First-principles data

formula; symmetry; theory; remark; formation energy from the elements [eV per atom]
Tl2MgSiTe2Se2; C2; PET-OMat-S (machine-learned potential); -; -0.53
Ru2Co2NiSi10; C2/m; WC; doubtful: it includes the strain energy of another functional's geometry; -0.45
Zn3Rh4Sb; I4/mmm; DFT (LDA); doubtful: it includes the strain energy of another functional's geometry; -0.44
SrTcO3; C2/m; DFT-PBEsol; -; -2.15
lead(IV) sulfide; Pa-3; r²SCAN+SOC; doubtful: it includes the strain energy of another functional's geometry; -0.33
Li2RaGeTe3Se; Cm; DFT-PBEsol; -; -0.89
ZnNaKO2; C2/c; SCAN+rVV10; doubtful: it includes the strain energy of another functional's geometry; -1.59
AlBaP2O8; P-3m1; SevenNet-l3i5 (machine-learned potential); -; -2.55